Calculated properties

## NaAuF4 [I4/mcm, #140]
r²SCAN results
electron DOS effective mass: 8.5 mₑ
effective density of states in the conduction band at room temperature: 6.3e+20 cm^-3
energy separation between the two lowest conduction bands: 0.00 eV
hole mass: 2.9 mₑ
mdh*: 4.8 mₑ
effective density of states for holes at room temperature: 2.6e+20 cm^-3

## C6H13Cl2NO2PtS [P-1]
r2SCAN+rVV10 results
electron DOS effective mass: 2.9 mₑ
effective density of states in the conduction band at room temperature: 1.2e+20 cm^-3
energy separation between the two lowest conduction bands: 0.33 eV
hole mass: 11 mₑ
mdh*: 8.6 mₑ
effective density of states for holes at room temperature: 6.4e+20 cm^-3

## ScSnF7 [P21, #4]
r²SCAN results
electron DOS effective mass: 1.1 mₑ
effective density of states in the conduction band at room temperature: 2.9e+19 cm^-3
energy separation between the two lowest conduction bands: 0.43 eV
hole mass: 14 mₑ
mdh*: 12 mₑ
effective density of states for holes at room temperature: 1.1e+21 cm^-3

## C5H5O4Cl [P-1, #2]
r2SCAN+rVV10 results
electron DOS effective mass: 17 mₑ
effective density of states in the conduction band at room temperature: 1.7e+21 cm^-3
energy separation between the two lowest conduction bands: 0.07 eV
hole mass: 7.2 mₑ
mdh*: 8.1 mₑ
effective density of states for holes at room temperature: 5.8e+20 cm^-3

## TlSn2Cl5 [I4/mcm, #140]
r2SCAN+rVV10 results
electron DOS effective mass: 1.6 mₑ
effective density of states in the conduction band at room temperature: 5.2e+19 cm^-3
energy separation between the two lowest conduction bands: 0.33 eV
hole mass: 1.9 mₑ
mdh*: 5.0 mₑ
effective density of states for holes at room temperature: 2.8e+20 cm^-3

## Na2Li2PbO4 [C2/m, #12]
r²SCAN results
electron DOS effective mass: 0.42 mₑ
effective density of states in the conduction band at room temperature: 6.8e+18 cm^-3
energy separation between the two lowest conduction bands: 3.77 eV
hole mass: 3.7 mₑ
mdh*: 6.9 mₑ
effective density of states for holes at room temperature: 4.6e+20 cm^-3

## KAg2VCl6 [R3, #146]
r2SCAN+U+rVV10 results
electron DOS effective mass: 3.4 mₑ
effective density of states in the conduction band at room temperature: 1.5e+20 cm^-3
spacing of the two lowest conduction bands in the spin channel of the CBM: 1.54 eV
E_CBM(opposite spin) − E_CBM: 1.23 eV
hole mass: 5.1 mₑ
mdh*: 11 mₑ

## LaGaZrO5 [C2/c]
r²SCAN results
electron DOS effective mass: 0.63 mₑ
effective density of states in the conduction band at room temperature: 1.3e+19 cm^-3
energy separation between the two lowest conduction bands: 0.21 eV
hole mass: 2.6 mₑ
mdh*: 5.3 mₑ
effective density of states for holes at room temperature: 3.1e+20 cm^-3

## RbUI2Br8 [P-1, #2]
r2SCAN+rVV10 results
electron DOS effective mass: 4.2 mₑ
effective density of states in the conduction band at room temperature: 2.2e+20 cm^-3
spacing of the two lowest conduction bands in the spin channel of the CBM: 0.09 eV
hole mass: 8.3 mₑ
mdh*: 11 mₑ
effective density of states for holes at room temperature: 8.6e+20 cm^-3

## KCaCoCl5 [C2/c, #15]
r2SCAN+U+rVV10 results
electron DOS effective mass: 22 mₑ
effective density of states in the conduction band at room temperature: 2.6e+21 cm^-3
spacing of the two lowest conduction bands in the spin channel of the CBM: 0.00 eV
hole mass: 12 mₑ
mdh*: 8.6 mₑ
effective density of states for holes at room temperature: 6.3e+20 cm^-3

## CsScInCl6 [P312, #149]
r2SCAN+rVV10 results
electron DOS effective mass: 8.7 mₑ
effective density of states in the conduction band at room temperature: 6.4e+20 cm^-3
spacing of the two lowest conduction bands in the spin channel of the CBM: 1.12 eV
hole mass: 12 mₑ
mdh*: 10 mₑ
effective density of states for holes at room temperature: 8.2e+20 cm^-3

## CsTaCl2F4 [P42/mcm, #132]
r²SCAN results
electron DOS effective mass: 17 mₑ
effective density of states in the conduction band at room temperature: 1.7e+21 cm^-3
energy separation between the two lowest conduction bands: 0.00 eV
hole mass: 8.4 mₑ
mdh*: 19 mₑ
effective density of states for holes at room temperature: 2e+21 cm^-3

## NaSrBi [P-62m, #189]
r2SCAN+rVV10 results
electron DOS effective mass: 0.090 mₑ
effective density of states in the conduction band at room temperature: 6.8e+17 cm^-3
energy separation between the two lowest conduction bands: 0.54 eV
hole mass: 0.42 mₑ
mdh*: 0.62 mₑ
effective density of states for holes at room temperature: 1.2e+19 cm^-3

## Bi2In4S9 [P-3c1, #165]
r²SCAN results
electron DOS effective mass: 1.0 mₑ
effective density of states in the conduction band at room temperature: 2.5e+19 cm^-3
energy separation between the two lowest conduction bands: 0.00 eV
hole mass: 1.5 mₑ
mdh*: 4.8 mₑ
effective density of states for holes at room temperature: 2.6e+20 cm^-3

## Na3WO4F [Pnma]
r²SCAN results
electron DOS effective mass: 0.64 mₑ
effective density of states in the conduction band at room temperature: 1.3e+19 cm^-3
energy separation between the two lowest conduction bands: 0.53 eV
hole mass: 5.3 mₑ
mdh*: 9.0 mₑ
effective density of states for holes at room temperature: 6.7e+20 cm^-3

## ordered Hf0.5Ti0.5O2 [I41md, #109]
r²SCAN results
electron DOS effective mass: 9.6 mₑ
effective density of states in the conduction band at room temperature: 7.5e+20 cm^-3
energy separation between the two lowest conduction bands: 0.00 eV
hole mass: 2.0 mₑ
mdh*: 2.2 mₑ
effective density of states for holes at room temperature: 7.9e+19 cm^-3

## Na2YBiS4 [P2/m]
r²SCAN results
electron DOS effective mass: 0.78 mₑ
effective density of states in the conduction band at room temperature: 1.7e+19 cm^-3
energy separation between the two lowest conduction bands: 0.27 eV
hole mass: 0.68 mₑ
mdh*: 0.97 mₑ
effective density of states for holes at room temperature: 2.4e+19 cm^-3

## Na3Sr3GaP4 [P63mc]
r2SCAN+rVV10 results
electron DOS effective mass: 0.29 mₑ
effective density of states in the conduction band at room temperature: 4e+18 cm^-3
energy separation between the two lowest conduction bands: 0.82 eV
hole mass: 0.68 mₑ
mdh*: 0.78 mₑ
effective density of states for holes at room temperature: 1.7e+19 cm^-3

## Bi3O4Cl [P4/mmm, #123]
r²SCAN results
electron DOS effective mass: 0.35 mₑ
effective density of states in the conduction band at room temperature: 5.2e+18 cm^-3
energy separation between the two lowest conduction bands: 2.16 eV
hole mass: 3.4 mₑ
mdh*: 8.8 mₑ
effective density of states for holes at room temperature: 6.6e+20 cm^-3

## C28H34CdN6O10 [P-1, #2]
r2SCAN+rVV10 results
electron DOS effective mass: 11 mₑ
effective density of states in the conduction band at room temperature: 9.6e+20 cm^-3
energy separation between the two lowest conduction bands: 0.07 eV
hole mass: 16 mₑ
mdh*: 13 mₑ
effective density of states for holes at room temperature: 1.2e+21 cm^-3

## 15R-ZnS
r²SCAN results
electron DOS effective mass: 0.20 mₑ
effective density of states in the conduction band at room temperature: 2.3e+18 cm^-3
energy separation between the two lowest conduction bands: 0.86 eV
hole mass: 1.1 mₑ
mdh*: 1.7 mₑ
effective density of states for holes at room temperature: 5.7e+19 cm^-3
observed: ZnS (phase not stated): hole mass = 0.59 m_e

## InCrF6 [R-3]
r2SCAN+U results
electron DOS effective mass: 2.5 mₑ
effective density of states in the conduction band at room temperature: 9.7e+19 cm^-3
spacing of the two lowest conduction bands in the spin channel of the CBM: 0.67 eV
E_CBM(opposite spin) − E_CBM: 0.75 eV
hole mass: 9.4 mₑ
mdh*: 9.4 mₑ

## Sr2Pb(OH)8 [P21/c, #14]
r²SCAN results
electron DOS effective mass: 0.64 mₑ
effective density of states in the conduction band at room temperature: 1.3e+19 cm^-3
energy separation between the two lowest conduction bands: 0.45 eV
hole mass: 8.5 mₑ
mdh*: 9.9 mₑ
effective density of states for holes at room temperature: 7.8e+20 cm^-3

## Ra2ZrTiO6 [Fm-3m, #225]
r²SCAN results
electron DOS effective mass: 4.0 mₑ
effective density of states in the conduction band at room temperature: 2e+20 cm^-3
energy separation between the two lowest conduction bands: 0.00 eV
hole mass: 2.4 mₑ
mdh*: 11 mₑ
effective density of states for holes at room temperature: 8.9e+20 cm^-3